DFT results

Stillinger-Weber (force field) gives Cd3HgSSeTe2 (space group Cm, monoclinic) a Hill shear modulus of 22.83 GPa, a modulus of elasticity (Hill average) of 59.14 GPa, a maximum zone-centre phonon frequency ω<sub>max</sub> of the modelled cell of 335.6 cm^-1, a Cd<sub>4</sub>SSeTe<sub>2</sub>–Hg<sub>4</sub>SSeTe<sub>2</sub> mixing energy (P-42m endmembers as reference) of -0.626 meV per atom, a Poisson's ratio (Voigt–Reuss–Hill average) of 0.296 and a longitudinal sound velocity v<sub>l</sub> (polycrystalline) of 3.542 km s⁻¹.

DFT-PBEsol predicts that rhombohedral ordered BaTe<sub>0.25</sub>Se<sub>0.75</sub> (space group R-3m, no. 166) has a lowest zone-centre optic mode frequency (negative when imaginary) of 47.16 cm^-1, an average high-frequency dielectric constant of 5.740, a static refractive index n(0) averaged over directions of 2.396 and a Δn (n<sub>e</sub> − n<sub>o</sub>) of -0.009.

rev-vdW-DF2 predicts that tetragonal Zn<sub>3</sub>NbTi<sub>2</sub> (space group P4/mmm, no. 123) has a density of states N(E) averaged over approximately E<sub>F</sub> ± 0.2 eV of 0.945 states/eV per atom.

DFT (LDA) gives monoclinic BeMgSe<sub>2</sub> (space group Cm, no. 8) a computed E<sub>gap</sub> of 2.7 eV.

DFT (LDA) predicts that monoclinic BiTl<sub>2</sub>AsTe<sub>4</sub> (space group P2/m, no. 10) has an atomic volume of 31 A^3/atom.

PET-OMAD-S (machine-learned potential) predicts that trigonal Sn<sub>4</sub>Si<sub>3</sub>C (space group P3m1, no. 156) has an enthalpy of formation of 0.4 eV per atom.

hybrid DFT (HSE06) gives rhombohedral ordered In<sub>0.25</sub>Al<sub>0.75</sub>N (space group R3m, no. 160) ((0001) biaxial strain, ε = +2.4%) a computed E<sub>gap</sub> of 2.5 eV.

TM gives orthorhombic Pd<sub>2</sub>Ti (space group Immm, no. 71) an enthalpy of formation of -0.6 eV per atom.

DFT (r2SCAN) gives Sr2Ca2Mg2P2BiSb (space group Cm) (remark: without LO-TO splitting) a highest phonon wavenumber at q = 0 (without LO–TO splitting) of 304 cm^-1.

DFT (r2SCAN) gives tetragonal SnZrS<sub>4</sub> (space group I-4, no. 82) a m<sub>e</sub>* of 0.67 m_e.

DFT (r2SCAN) predicts that rhombohedral PbCdF<sub>6</sub> (space group R-3, no. 148) has an enthalpy of formation of -2.1 eV per atom.

N12-SX predicts that orthorhombic ordered Si<sub>0.5</sub>Ge<sub>0.5</sub>O<sub>2</sub> (space group Pnc2, no. 30) has a computed E<sub>gap</sub> of 5.9 eV.

DFT-PBEsol predicts that monoclinic Cd<sub>2</sub>Li<sub>2</sub>Cs<sub>2</sub>Se<sub>3</sub>S (space group C2, no. 5) has a lowest zone-centre optic mode frequency (negative when imaginary) of 46.24 cm^-1, an average high-frequency dielectric constant of 5.207 and a static refractive index n(0) averaged over directions of 2.282.

DFT-PBEsol predicts that ErCu4In (space group F-43m) has a density ρ of 9.887 g/cm^3, an average distance from each atom to its closest neighbor of 2.655 Å, an a-axis lattice constant of 7.116 Å and an avg. NN distance at the Er site (16 neighbors) of 2.983 Å.

DFT-PBEsol gives rhombohedral Pb<sub>4</sub>Mg<sub>3</sub>S<sub>7</sub> (space group R-3m, no. 166) a bulk modulus B of 65 GPa.

DFT (r2SCAN) predicts that orthorhombic Ru<sub>2</sub>Nb<sub>2</sub>VTa<sub>3</sub> (space group Fmmm, no. 69) has an average bond length from V to its 8 closest atoms of 2.757 Å.

PET-OMat-S (machine-learned potential) gives Hg4AsP7 (space group P1) an atomic volume of 24 A^3/atom.

DFT-PBEsol gives tetragonal NiNa<sub>2</sub>Br<sub>5</sub> (space group I4mm, no. 107) a magnetization M of 0.1 Bohr magnetons per atom.

DFT (r2SCAN) predicts that Pd4Ga (space group Cmmm) (remark: without LO-TO splitting) has a highest phonon wavenumber at q = 0 (without LO–TO splitting) of 237 cm^-1.

r²SCAN+rVV10 gives rhombohedral CrNiF<sub>6</sub> (space group R-3, no. 148) an enthalpy of formation of -2.6 eV per atom.

DFT (r2SCAN) predicts that InAl3Sb4 (space group I-42m) (-2% biaxial strain in the (100) plane) (remark: without LO-TO splitting) has a highest phonon wavenumber at q = 0 (without LO–TO splitting) of 333 cm^-1.

hybrid DFT (HSE06) gives tetragonal Al<sub>2</sub>GaSc<sub>2</sub>N<sub>5</sub> (space group I-4m2, no. 119) a computed E<sub>gap</sub> of 3.7 eV.

DFT (r2SCAN) predicts that tetragonal ThHfCl<sub>8</sub> (space group I-4m2, no. 119) ((110) biaxial strain, ε = +1.5%) has a static dielectric constant ε<sub>0</sub> of 16.

PET-MAD-S 1.6 (machine-learned potential) predicts that PtCu2Sn2 (space group P-6m2) has a Hill shear modulus of 29.72 GPa, a modulus of elasticity (Hill average) of 82.16 GPa, a second-order elastic constant C<sub>11</sub> of 170.0 GPa, a second-order elastic constant C<sub>12</sub> of 125.7 GPa, a second-order elastic constant C<sub>13</sub> of 60.54 GPa and a second-order elastic constant C<sub>33</sub> of 213.2 GPa.